First-principles data

When Fe<sub>5</sub>Pt<sub>3</sub>Pd<sub>2</sub> (101) [P4/mmm, tetragonal] (10.6 Å film) is calculated with DFT-PBEsol, the magnetization M is 1.67 μB per atom.

We ran DFT-HSE06 on Zr substituting for Ti (14-fold site) in Ti5Si4 [P41212] (1 in 20) (remark: doubtful: it includes the strain energy of another functional's geometry) and found that its energy of substitution is 0.57 eV.

When a neutral interstitial fluorine atom (F<sub>i</sub>) in infinite-layer CaCuO<sub>2</sub> (32-atom cell, from the pure elements) is calculated with r2SCAN+D4, the ΔE<sub>f</sub> is -1.59 eV.

When a neutral S vacancy (site 2 of 2) in Y8SiSe3S4 [R-3m] (32-atom cell) is calculated with r2SCAN+D3(BJ)-ATM, the near-Fermi-level density of states (DOS, window half-width ≈ 0.4 eV) is 0.393 states/eV per atom.